Relaxed structures from a DFT study of an O vacancy near the interface of HfO2 on GaAs(110)

They can include metastable forms and reference structures, such as a clean host or a free molecule. Learned potentials proposed many of the starting structures, and made any amorphous part.

A periodic cell (As48Ga48H4Hf39O77, charge -1, net moment 1 μB), relaxed in HSE06:
216
Lattice="11.3358 0 0 0 12.0234 0 -0.0142 0.5917 27.5038" pbc="T T T"
As 7.051 0.123 0.005
Ga 8.21 2.288 0.09
As 1.243 0.117 0.307
As 6.897 4.388 0.281
Ga 2.828 2.059 0.445
As 1.325 4.052 0.445
Ga 8.696 10.381 0.476
Ga 8.518 6.166 0.639
Ga 2.659 10.168 0.572
As 1.283 8.095 0.717
As 7.339 8.316 0.665
Ga 2.625 6.045 0.793
Ga 5.85 0.187 2.212
As 9.811 2.179 2.203
Ga 0.013 0.228 2.412
As 4.295 2.115 2.429
Ga 5.662 4.171 2.418
As 4.31 10.238 2.38
Ga 11.32 4.078 2.489
As 4.313 6.203 2.513
Ga 5.701 8.232 2.524
As 9.957 6.131 2.582
As 9.952 10.245 2.563
Ga 11.254 8.198 2.711
Ga 8.522 2.147 4.325
As 1.428 0.196 4.439
As 7.077 0.16 4.368
As 7.074 4.133 4.435
Ga 2.872 10.225 4.419
Ga 2.919 2.146 4.468
As 1.457 4.135 4.465
Ga 8.476 6.135 4.533
Ga 2.855 6.167 4.51
As 7.1 8.177 4.526
Ga 8.493 10.206 4.525
As 1.467 8.193 4.568
Ga 5.688 0.152 6.399
As 9.925 2.155 6.371
Ga 0.02 0.16 6.475
As 4.264 2.144 6.504
Ga 0.033 4.144 6.488
Ga 5.682 4.143 6.472
As 9.933 6.148 6.503
As 4.266 6.151 6.517
Ga 0.011 8.163 6.549
Ga 5.67 8.171 6.519
As 4.253 10.181 6.452
As 9.938 10.172 6.509
Ga 8.522 2.152 8.403
As 7.112 12.154 8.389
Ga 2.835 2.135 8.514
As 1.426 4.143 8.52
As 7.088 4.144 8.479
Ga 2.851 6.138 8.54
Ga 8.52 6.143 8.519
As 1.434 8.138 8.531
As 7.092 8.154 8.52
Ga 8.534 10.149 8.534
Ga 2.827 10.163 8.472
As 1.404 12.164 8.511
As 9.951 2.164 10.402
Ga 5.646 12.132 10.354
As 4.234 2.114 10.516
Ga 5.628 4.135 10.476
As 9.931 6.119 10.524
Ga 5.655 8.156 10.525
As 4.202 10.146 10.488
As 9.985 10.114 10.536
Ga 0.068 4.144 10.592
As 4.236 6.146 10.567
Ga 0.043 8.096 10.56
Ga 0.006 12.172 10.565
As 7.245 12.093 12.199
Ga 8.45 2.177 12.326
As 7.023 4.141 12.471
Ga 8.461 6.115 12.497
As 7.044 8.125 12.532
Ga 8.552 10.046 12.532
Ga 2.727 10.163 12.499
Ga 2.884 2.132 12.608
As 1.456 8.069 12.582
As 1.382 12.192 12.622
As 1.421 4.104 12.668
Ga 2.903 6.055 12.683
Ga 5.653 12.046 13.927
As 10.001 2.338 14.211
Ga 11.178 8.127 14.428
As 4.117 10.202 14.438
Ga 5.673 4.133 14.545
As 9.837 6.085 14.497
Ga 5.606 8.23 14.547
Ga 11.093 12.221 14.54
As 4.352 2.018 14.566
As 9.821 10.15 14.663
As 4.239 6.154 14.78
Ga 0.383 4.385 15.008
H 8.958 2.096 15.306
O 6.446 11.653 15.607
H 6.533 8.447 15.79
O 7.019 4.144 15.957
O 0.458 8.092 16.342
O 0.133 0.693 16.444
Hf 4.389 11.957 16.624
Hf 8.343 5.619 16.715
Hf 1.618 6.38 16.799
O 8.658 7.938 17.208
O 9.041 3.832 17.344
Hf 10.23 9.097 17.321
Hf 10.476 2.389 17.364
O 6.538 6.319 17.429
Hf 7.267 11.664 17.362
O 3.109 1.23 17.476
O 5.872 1.221 17.466
O 2.741 10.797 17.487
O 8.533 1.335 17.569
Hf 6.966 2.885 17.61
O 2.884 4.949 17.606
O 3.225 7.524 17.614
O 5.38 10.553 17.82
O 8.999 10.69 17.799
O 5.101 3.823 17.851
O 0.282 5.67 17.98
Hf 4.648 5.957 17.975
Hf 1.312 12.26 18.032
O 1.112 2.531 18.15
Hf 3.212 3.073 18.351
Hf 3.709 9.345 18.476
O 8.748 5.996 18.723
O 0.041 10.529 18.708
Hf 7.426 7.592 18.898
O 10.824 1.084 19.017
O 10.643 8.002 19.056
O 5.26 7.777 19.206
O 7.324 11.844 19.471
Hf 9.409 11.792 19.533
Hf 10.576 5.946 19.617
O 7.168 3.26 19.652
O 10.487 3.659 19.729
O 2.147 9.124 19.857
O 7.642 9.295 19.85
O 1.928 0.74 19.971
O 4.33 2.197 20.039
O 2.249 3.828 20.009
O 4.892 5.27 19.97
O 4.197 10.408 20.212
Hf 0.709 2.493 20.373
Hf 0.153 9.226 20.368
Hf 6.29 10.548 20.59
O 7.236 6.854 20.806
O 8.998 1.342 20.922
Hf 5.532 3.5 20.945
Hf 8.804 3.478 20.898
O 0.663 6.412 21.046
O 10.111 10.686 21.073
Hf 3.483 0.637 21.224
O 9.386 5.389 21.221
Hf 5.254 6.857 21.223
O 3.285 7.115 21.446
Hf 2.277 5.205 21.554
O 5.423 12.163 21.578
O 10.063 8.128 21.676
Hf 3.12 9.211 21.73
O 5.28 8.873 21.861
O 0.183 1.341 22.045
O 0.94 3.73 22.107
O 7.223 4.374 22.1
O 4.11 4.307 22.237
O 1.141 8.966 22.226
O 7.517 10.892 22.31
O 2.909 1.896 22.599
Hf 8.158 6.312 22.569
O 3.063 11.107 22.556
O 5.933 2.359 22.698
Hf 9.19 9.639 22.724
Hf 9.691 0.955 22.821
O 9.325 3.044 22.827
Hf 0.193 7.293 23.045
O 5.87 6.552 23.157
O 7.739 8.319 23.317
O 1.782 5.946 23.375
Hf 6.263 12.31 23.368
O 9.978 6.113 23.614
Hf 0.982 2.435 23.711
O 10.029 11.199 23.778
Hf 5.801 8.689 23.887
O 3.528 8.89 23.945
O 7.92 1.178 23.997
Hf 4.231 3.074 23.952
Hf 7.597 3.219 23.974
O 10.241 8.652 24.174
O 5.547 10.644 24.285
O 4.607 0.986 24.477
O 7.807 5.356 24.464
Hf 3.435 11.409 24.546
O 10.737 1.486 24.575
O 1.726 12.455 24.663
O 2.43 3.255 24.83
O 4.007 5.078 24.78
O 0.186 4.278 24.889
O 5.928 3.576 24.997
Hf 5.818 5.72 25.172
O 0.872 7.322 25.157
Hf 2.027 5.286 25.273
O 0.945 9.906 25.34
Hf 9.812 5.124 25.359
Hf 11.301 11.707 25.378
O 5.696 7.659 25.539
Hf 2.537 8.575 25.662
O 8.812 3.408 25.771
Hf 10.721 8.607 26.071
O 3.41 10.346 26.307
O 3.096 6.804 26.415
O 9.736 6.807 26.566
O 9.999 10.466 26.587
H 3.879 2.624 26.797
H 6.425 8.833 26.974

A periodic cell (As48Ga48H4Hf39O77, charge -2), relaxed in HSE06:
216
Lattice="11.3358 0 0 0 12.0234 0 -0.0142 0.5917 27.5038" pbc="T T T"
As 7.051 0.138 0.016
Ga 8.208 2.307 0.081
As 1.239 0.133 0.31
As 6.896 4.404 0.286
Ga 2.824 2.073 0.453
As 1.325 4.067 0.456
Ga 8.698 10.394 0.475
Ga 8.523 6.178 0.643
Ga 2.653 10.181 0.573
As 1.274 8.111 0.72
As 7.339 8.327 0.671
Ga 2.62 6.065 0.793
Ga 5.851 0.2 2.222
As 9.809 2.191 2.216
Ga 0.012 0.241 2.417
As 4.294 2.128 2.438
Ga 5.664 4.184 2.422
As 4.307 10.251 2.384
Ga 11.324 4.088 2.5
As 4.309 6.215 2.517
Ga 5.7 8.244 2.53
As 9.959 6.141 2.591
As 9.95 10.257 2.567
Ga 11.256 8.21 2.717
Ga 8.525 2.158 4.345
As 1.426 0.206 4.448
As 7.077 0.171 4.378
As 7.073 4.143 4.443
Ga 2.873 10.235 4.429
Ga 2.919 2.156 4.479
As 1.455 4.144 4.482
Ga 8.479 6.145 4.543
Ga 2.856 6.175 4.519
As 7.099 8.187 4.532
Ga 8.494 10.216 4.532
As 1.467 8.203 4.577
Ga 5.691 0.161 6.412
As 9.921 2.163 6.401
Ga 0.02 0.168 6.488
As 4.263 2.151 6.516
Ga 5.683 4.15 6.483
Ga 0.033 4.152 6.512
As 4.266 6.158 6.526
As 9.931 6.156 6.518
Ga 5.672 8.178 6.531
As 4.254 10.189 6.463
As 9.936 10.179 6.517
Ga 0.011 8.17 6.561
Ga 8.523 2.16 8.449
As 7.111 12.159 8.405
Ga 2.833 2.142 8.531
As 1.425 4.15 8.544
As 7.086 4.15 8.489
Ga 8.52 6.148 8.542
As 1.432 8.141 8.541
As 7.089 8.161 8.533
Ga 2.825 10.167 8.487
Ga 8.535 10.154 8.548
As 1.401 12.169 8.522
Ga 2.854 6.143 8.556
As 9.967 2.18 10.449
Ga 5.637 12.128 10.369
As 4.228 2.114 10.53
Ga 5.619 4.139 10.482
As 9.928 6.117 10.546
Ga 5.645 8.153 10.54
As 4.185 10.146 10.509
As 9.983 10.114 10.547
Ga 0.092 4.156 10.644
As 4.227 6.144 10.585
Ga 0.042 8.091 10.577
Ga 0.001 12.173 10.579
As 7.247 12.113 12.196
Ga 8.472 2.21 12.373
As 7.022 4.15 12.467
Ga 8.464 6.115 12.537
As 7.048 8.13 12.533
Ga 8.542 10.056 12.546
Ga 2.687 10.154 12.524
Ga 2.872 2.153 12.629
As 1.445 8.043 12.596
As 1.364 12.21 12.633
Ga 2.886 6.023 12.723
As 1.385 4.092 12.753
Ga 5.639 12.035 13.921
Ga 11.142 8.047 14.423
As 4.105 10.194 14.431
As 9.859 5.998 14.513
Ga 5.609 8.228 14.546
Ga 11.077 12.173 14.532
As 9.425 1.919 14.591
As 4.359 2.017 14.568
Ga 5.691 4.131 14.553
As 9.839 10.083 14.642
As 4.267 6.147 14.795
H 8.309 0.906 14.873
Ga 0.438 4.323 15.174
O 6.385 11.596 15.616
H 6.535 8.469 15.786
O 7.033 4.146 15.964
O 0.452 8.095 16.33
O 0.215 0.623 16.388
Hf 4.392 11.945 16.63
Hf 8.359 5.601 16.731
Hf 1.599 6.391 16.808
Hf 10.476 2.393 17.139
O 8.67 7.934 17.211
Hf 10.231 9.102 17.31
Hf 7.273 11.669 17.348
O 9.029 3.817 17.405
O 6.553 6.327 17.429
O 3.142 1.234 17.49
O 5.878 1.217 17.454
O 2.744 10.801 17.485
O 8.523 1.31 17.569
Hf 6.983 2.877 17.611
O 2.884 4.979 17.63
O 3.262 7.553 17.59
O 5.107 3.83 17.841
O 9 10.687 17.785
O 5.379 10.552 17.854
O 0.256 5.683 17.979
Hf 4.65 5.975 17.957
Hf 1.324 12.295 18.017
O 1.138 2.553 18.101
Hf 3.212 3.092 18.34
Hf 3.705 9.354 18.475
O 8.75 6.006 18.745
O 0.032 10.574 18.714
Hf 7.43 7.595 18.897
O 10.837 1.146 18.958
O 10.659 8.033 19.058
O 5.263 7.781 19.215
O 7.336 11.851 19.459
Hf 9.438 11.851 19.476
Hf 10.58 5.967 19.634
O 7.163 3.271 19.657
O 10.52 3.752 19.814
O 2.139 9.139 19.858
O 7.632 9.296 19.855
O 1.93 0.757 19.973
O 4.328 2.211 20.046
O 2.249 3.842 20.004
O 4.885 5.278 19.973
O 4.185 10.428 20.222
Hf 0.697 2.517 20.323
Hf 0.145 9.276 20.363
Hf 6.289 10.569 20.563
O 7.227 6.87 20.814
O 9.014 1.385 20.893
Hf 5.531 3.516 20.937
Hf 8.808 3.518 20.89
O 0.662 6.421 21.068
O 10.094 10.74 21.06
Hf 3.482 0.649 21.216
O 9.368 5.439 21.242
Hf 5.246 6.873 21.211
O 3.279 7.133 21.45
Hf 2.28 5.209 21.555
O 5.426 12.183 21.569
O 10.071 8.168 21.666
Hf 3.116 9.228 21.725
O 5.272 8.888 21.863
O 0.191 1.36 22.021
O 0.967 3.739 22.117
O 7.216 4.39 22.106
O 4.108 4.315 22.247
O 1.137 8.996 22.229
O 7.509 10.91 22.3
O 2.922 1.896 22.618
Hf 8.143 6.334 22.577
O 3.069 11.123 22.562
O 5.936 2.373 22.704
Hf 9.184 9.67 22.704
Hf 9.7 0.976 22.785
O 9.325 3.063 22.819
Hf 0.192 7.316 23.033
O 5.865 6.569 23.16
O 7.737 8.345 23.314
O 1.788 5.972 23.38
Hf 6.268 12.323 23.355
O 9.972 6.149 23.625
Hf 1.004 2.434 23.689
O 10.031 11.222 23.763
Hf 5.8 8.706 23.88
O 7.927 1.19 23.981
Hf 4.234 3.084 23.956
Hf 7.594 3.229 23.961
O 3.526 8.911 23.952
O 10.23 8.681 24.168
O 5.551 10.66 24.286
O 4.618 0.999 24.489
O 7.805 5.367 24.468
Hf 3.446 11.424 24.545
O 10.745 1.504 24.552
O 1.728 12.46 24.666
O 2.429 3.268 24.834
O 4.006 5.09 24.789
O 0.185 4.307 24.898
O 5.932 3.591 25
Hf 5.817 5.737 25.163
O 0.863 7.346 25.157
Hf 2.021 5.299 25.266
O 0.937 9.923 25.346
Hf 9.809 5.143 25.356
Hf 11.293 11.728 25.362
O 5.701 7.675 25.539
Hf 2.529 8.593 25.658
O 8.813 3.42 25.775
Hf 10.712 8.626 26.056
O 3.404 10.361 26.313
O 3.086 6.823 26.418
O 9.731 6.824 26.571
O 9.989 10.489 26.582
H 3.878 2.639 26.809
H 6.427 8.831 26.977

A periodic cell (As96Ga96H8Hf78O155, charge +2), relaxed in HSE06:
433
Lattice="11.3358 12.0234 0 -11.3358 12.0234 0 -0.0142 0.5917 27.5038" pbc="T T T"
As -4.296 12.139 0
Ga -3.129 14.292 0.123
Ga 8.209 14.295 0.103
As -10.09 12.129 0.303
As 1.242 12.131 0.31
As -4.438 16.395 0.294
As 6.898 16.396 0.279
As 1.315 4.039 0.427
Ga -8.511 14.071 0.433
Ga 2.823 14.074 0.437
As 1.314 16.067 0.434
Ga -2.652 10.373 0.476
Ga 8.693 10.376 0.474
Ga -2.836 6.162 0.628
Ga -8.675 10.156 0.574
Ga 2.655 10.157 0.579
Ga -2.835 18.191 0.635
As 1.289 8.077 0.718
As -4.008 8.315 0.655
As 7.333 8.321 0.658
As 1.291 20.105 0.722
Ga 2.623 6.022 0.793
Ga 2.624 18.051 0.799
As -1.527 2.173 2.187
Ga -5.498 12.211 2.201
Ga 5.84 12.213 2.189
As -1.53 14.201 2.202
Ga 0.012 0.225 2.401
As -7.03 10.242 2.379
As 4.306 10.245 2.373
Ga 0.005 12.252 2.406
As -7.048 14.142 2.418
As 4.29 14.143 2.416
Ga -5.686 16.195 2.417
Ga 5.652 16.196 2.406
Ga -0.036 4.083 2.459
As 4.313 6.209 2.498
Ga -5.642 8.239 2.51
Ga 5.693 8.242 2.508
Ga -0.036 16.111 2.463
As 4.314 18.231 2.507
As -1.391 6.136 2.563
As -1.388 10.249 2.553
As -1.392 18.162 2.571
As -1.383 22.272 2.555
Ga -0.097 8.2 2.696
Ga -0.09 20.223 2.704
As 7.071 12.194 4.342
Ga -2.832 14.182 4.309
Ga 8.507 14.179 4.291
As 1.455 4.153 4.414
Ga -8.474 10.237 4.407
Ga 2.857 10.245 4.395
As -9.911 12.233 4.43
As -4.269 12.196 4.354
As 1.421 12.24 4.429
Ga -8.429 14.181 4.444
Ga 2.908 14.187 4.443
As -4.27 16.173 4.429
As 1.454 16.179 4.414
As 7.069 16.17 4.418
Ga -2.874 6.151 4.504
Ga 2.845 6.186 4.474
As -4.238 8.195 4.508
As 1.461 8.212 4.543
As 7.094 8.197 4.506
Ga -2.852 10.223 4.504
Ga 8.487 10.221 4.504
Ga -2.874 18.178 4.513
Ga 2.849 18.208 4.489
As 1.462 20.232 4.559
As -1.413 2.174 6.326
As -1.422 14.209 6.347
Ga 0.014 4.169 6.401
As -7.091 10.203 6.44
As 4.24 10.212 6.424
Ga -5.66 12.193 6.374
Ga 5.676 12.199 6.359
Ga 0.018 16.199 6.402
Ga 5.671 16.191 6.441
Ga 0.014 0.177 6.453
As -1.407 6.177 6.467
As 4.266 6.181 6.474
Ga -5.673 8.199 6.487
Ga -0.002 8.195 6.506
Ga 5.655 8.206 6.481
As -1.402 10.205 6.486
Ga 0.008 12.219 6.451
As -7.078 14.187 6.48
As 4.261 14.193 6.477
Ga -5.668 16.188 6.451
As -1.411 18.202 6.476
As 4.268 18.205 6.494
Ga 0.008 20.212 6.533
As -1.401 22.218 6.491
Ga 8.5 14.201 8.323
As 1.451 4.175 8.4
Ga 2.809 10.221 8.425
As -4.236 12.188 8.37
As 7.104 12.182 8.352
Ga -2.835 14.208 8.36
As 1.441 16.216 8.397
Ga -2.841 6.181 8.455
Ga 2.845 6.19 8.467
As -4.244 8.202 8.488
As 1.432 8.187 8.485
As 7.08 8.2 8.482
Ga -8.498 10.192 8.462
Ga -2.808 10.194 8.492
Ga 8.529 10.182 8.498
As -9.937 12.182 8.502
As 1.39 12.219 8.495
Ga -8.505 14.167 8.475
Ga 2.835 14.199 8.476
As -4.262 16.202 8.462
As 7.081 16.2 8.451
Ga -2.84 18.208 8.47
Ga 2.859 18.212 8.506
As 1.432 20.2 8.526
As -1.379 2.18 10.312
Ga 5.645 12.188 10.307
Ga 0.032 4.179 10.369
As 4.185 10.22 10.44
Ga -5.663 12.174 10.351
As -1.398 14.249 10.359
Ga 0.044 16.23 10.381
Ga 5.627 16.214 10.443
As -1.398 6.175 10.452
As 4.256 6.2 10.478
Ga -5.665 8.21 10.489
Ga 0.027 8.17 10.482
Ga 5.636 8.239 10.463
As -7.127 10.198 10.495
As -1.358 10.182 10.503
Ga -0.003 12.235 10.543
As -7.105 14.164 10.489
As 4.237 14.189 10.489
Ga -5.717 16.186 10.452
As -1.437 18.197 10.477
As 4.254 18.234 10.54
Ga 0.038 20.154 10.544
As -1.373 22.16 10.525
Ga -0.004 24.201 10.542
As 7.224 12.132 12.183
As -4.061 12.187 12.22
Ga 8.401 14.25 12.155
Ga -2.877 14.323 12.287
As 1.517 16.199 12.341
As 1.552 4.147 12.37
Ga -2.899 6.191 12.38
Ga 2.738 10.261 12.449
Ga -2.982 18.234 12.389
Ga 2.927 6.193 12.536
As -4.273 8.209 12.514
As 1.46 8.163 12.491
As 6.954 8.206 12.51
Ga -2.758 10.126 12.502
Ga 8.533 10.086 12.512
Ga -8.602 10.187 12.507
As -4.374 16.237 12.492
As 7.035 16.22 12.454
As -9.993 12.212 12.645
As 1.348 12.257 12.635
Ga -8.412 14.093 12.587
Ga 2.906 14.166 12.585
As 1.441 20.127 12.586
Ga 2.969 18.164 12.67
Ga -0.271 4.288 13.867
Ga -5.654 12.08 13.949
Ga 5.661 12.105 13.945
As -1.446 2.203 14.141
As -1.329 14.365 14.216
Ga -0.006 16.519 14.168
Ga -0.051 8.281 14.384
As -7.18 10.222 14.423
As 4.085 10.271 14.417
As -1.676 18.253 14.424
Ga -0.167 20.203 14.435
As -1.486 6.231 14.477
Ga -5.687 8.24 14.549
Ga 5.501 8.269 14.534
Ga 5.699 16.177 14.546
Ga -0.194 12.247 14.641
Ga 11.143 12.161 14.643
As -7.021 14.058 14.588
As 4.342 14.09 14.572
Ga -5.731 16.174 14.586
As 4.058 6.191 14.717
As -1.515 10.192 14.682
As -1.571 22.193 14.688
As 4.306 18.198 14.771
H 8.876 14.494 15.225
H -2.356 14.416 15.329
O 1.152 17.085 15.449
O -4.857 11.672 15.616
O 6.464 11.675 15.608
H 6.423 8.357 15.793
H -4.748 8.471 15.78
O 7.043 16.143 15.964
O -4.374 16.175 15.982
O 0.524 8.1 16.282
O 0.388 20.046 16.327
O 0.092 0.722 16.491
O 0.088 12.764 16.522
Hf -6.958 11.923 16.63
Hf 4.364 11.958 16.628
Hf -2.978 5.615 16.733
Hf -3.029 17.646 16.747
Hf 1.754 6.48 16.809
Hf 1.562 18.285 16.846
O -2.638 7.887 17.187
O -2.705 19.927 17.214
O -2.203 3.83 17.254
Hf -1.081 9.088 17.33
O -2.309 15.842 17.311
Hf -1.113 21.089 17.341
O -4.772 6.284 17.447
Hf -4.097 11.619 17.401
Hf 7.233 11.624 17.391
O 2.915 4.909 17.501
O -8.596 10.759 17.485
O 2.752 10.776 17.515
O -8.247 13.215 17.477
O -5.472 13.232 17.467
O 3.075 13.238 17.473
O 5.856 13.227 17.476
O -4.833 18.323 17.459
Hf -0.941 2.311 17.623
Hf -4.392 14.889 17.642
Hf 6.912 14.897 17.625
O 3.238 19.52 17.634
O -2.804 13.344 17.699
O 8.529 13.348 17.666
Hf -0.944 14.371 17.662
O 2.895 16.959 17.724
O 0.341 5.639 17.835
O 3.175 7.481 17.752
O -5.959 10.527 17.793
O 5.375 10.534 17.788
O -2.346 10.658 17.809
O 8.977 10.669 17.818
O 5.091 15.813 17.847
O -6.241 15.83 17.907
Hf 4.648 17.977 18.002
Hf 4.671 5.89 18.086
Hf -10.031 12.192 18.059
Hf 1.298 12.216 18.076
O 0.229 17.574 18.067
O 1.087 2.477 18.16
O 1.077 14.504 18.216
Hf -8.14 15.049 18.355
Hf 3.204 15.065 18.398
Hf -7.63 9.297 18.487
Hf 3.742 9.365 18.543
O -2.555 5.949 18.707
O 0.068 10.417 18.672
O -2.628 17.99 18.74
O 0.06 22.461 18.676
Hf -3.887 7.566 18.919
Hf -3.919 19.614 18.942
O -0.66 7.917 19.021
O -0.509 0.956 19.121
O -0.517 12.965 19.131
O -0.722 19.981 19.063
O -6.041 7.763 19.211
O 5.272 7.772 19.23
Hf -0.699 5.865 19.537
O -4.067 11.796 19.493
O 7.271 11.805 19.495
O -0.874 3.512 19.625
Hf -2 11.704 19.615
Hf 9.343 11.713 19.603
O 7.181 15.266 19.646
O -4.186 15.244 19.675
O -0.927 15.489 19.677
Hf -0.796 17.975 19.656
O -3.654 9.282 19.85
O 2.17 9.12 19.892
O 7.681 9.288 19.895
O 2.153 21.109 19.866
O 2.233 3.821 19.98
O -9.395 12.729 19.968
O 1.944 12.728 19.995
O -7.021 14.192 20.034
O 4.353 14.188 20.047
O -6.439 17.276 20.016
O 4.933 17.264 19.971
O 2.251 15.786 20.061
O -7.13 10.366 20.222
O 4.229 10.397 20.24
Hf 0.738 2.427 20.421
Hf 0.168 9.133 20.371
Hf 0.165 21.189 20.382
Hf 0.72 14.451 20.451
Hf -5.055 10.479 20.644
Hf 6.307 10.513 20.684
O -4.073 6.817 20.799
O -4.092 18.851 20.831
Hf -2.529 3.435 20.916
Hf -2.563 15.425 20.945
O 0.688 6.386 20.97
O -2.385 13.278 20.984
O 8.966 13.306 20.951
Hf -5.816 15.47 20.987
Hf 5.546 15.495 20.967
O 0.669 18.413 21.046
O -1.198 10.588 21.076
O -1.203 22.637 21.086
O -1.886 5.326 21.161
Hf -7.84 12.613 21.239
O -1.939 17.318 21.232
Hf 5.271 18.832 21.248
Hf 5.265 6.835 21.29
Hf 3.501 12.642 21.259
O 3.3 19.096 21.437
O 3.295 7.088 21.461
Hf 2.278 5.181 21.555
O -5.905 12.119 21.595
O 5.433 12.131 21.635
Hf 2.27 17.199 21.57
O -1.276 8.054 21.689
O -1.276 20.082 21.686
Hf -8.21 9.166 21.75
Hf 3.12 9.184 21.78
O -6.04 8.831 21.868
O 5.293 8.848 21.894
O 0.172 1.305 22.065
O 0.925 3.697 22.085
O 0.169 13.324 22.098
O 0.9 15.728 22.122
O -4.122 16.363 22.126
O 7.255 16.375 22.089
O 1.143 8.915 22.234
O -7.237 16.297 22.244
O 4.125 16.318 22.236
O 1.144 20.944 22.231
O -3.807 10.847 22.33
O 7.546 10.877 22.353
Hf -3.126 6.278 22.55
O -8.278 11.068 22.56
O 3.062 11.084 22.578
O -8.437 13.891 22.579
O 2.901 13.913 22.599
Hf -3.165 18.287 22.595
Hf -2.128 9.587 22.744
O -5.411 14.344 22.709
O 5.945 14.367 22.712
O -2.001 3.01 22.833
Hf -2.131 21.608 22.751
Hf -1.66 12.936 22.886
Hf 9.677 12.936 22.856
O -2.023 15.023 22.864
Hf 0.196 7.254 23.065
Hf 0.198 19.277 23.072
O -5.449 6.517 23.163
O -5.46 18.544 23.193
O -3.581 8.269 23.315
O -3.593 20.304 23.337
O 1.768 5.901 23.363
Hf -5.077 12.275 23.396
Hf 6.266 12.298 23.428
O 1.784 17.931 23.384
O -1.334 6.046 23.597
O -1.354 18.089 23.626
Hf 0.96 2.416 23.734
O -1.304 11.153 23.801
Hf 0.957 14.45 23.759
O -1.299 23.182 23.791
Hf -5.52 8.654 23.901
Hf 5.809 8.664 23.935
O -7.8 8.842 23.943
O 3.537 8.848 23.956
O -3.429 13.166 24.044
O 7.928 13.186 24.034
Hf -7.112 15.064 23.97
Hf 4.234 15.087 23.965
Hf -3.735 15.212 24.032
Hf 7.615 15.229 23.997
O -1.078 8.599 24.182
O -1.077 20.632 24.186
O -5.796 10.608 24.289
O 5.547 10.62 24.312
O -3.508 5.338 24.456
O -6.74 12.979 24.48
O 4.6 12.999 24.494
O -3.529 17.352 24.491
O -0.61 1.455 24.594
Hf -7.916 11.382 24.556
Hf 3.424 11.401 24.573
O -0.613 13.478 24.622
O -9.613 12.443 24.661
O 1.723 12.447 24.681
O 2.424 3.225 24.829
O 4.005 5.048 24.782
O 2.434 15.26 24.838
O 4.018 17.081 24.786
O 0.188 4.236 24.883
O 0.187 16.264 24.899
O -5.419 15.564 25.018
O 5.938 15.578 25.003
O 0.883 7.282 25.159
Hf -5.524 17.708 25.214
Hf 5.833 17.717 25.186
O 0.884 19.311 25.168
Hf 2.029 5.26 25.28
O 0.952 9.877 25.339
Hf 2.039 17.288 25.293
O 0.958 21.904 25.338
Hf -1.513 5.098 25.372
Hf -0.028 11.676 25.411
Hf -1.516 17.122 25.389
Hf -0.027 23.7 25.396
O -5.629 7.631 25.548
O 5.695 7.626 25.571
Hf 2.542 8.549 25.682
Hf 2.55 20.57 25.673
O -2.516 3.391 25.778
O -2.521 15.408 25.794
Hf -0.607 8.58 26.09
Hf -0.602 20.606 26.094
O -7.92 10.322 26.31
O 3.412 10.325 26.316
O 3.105 6.774 26.417
O 3.11 18.803 26.424
O -1.6 6.79 26.564
O -1.332 10.432 26.599
O -1.6 18.817 26.574
O -1.328 22.461 26.595
H -7.457 14.642 26.787
H 3.877 14.642 26.792
H -4.925 8.853 26.967
H 6.417 8.858 26.969
As 7.033 12.73 27.493
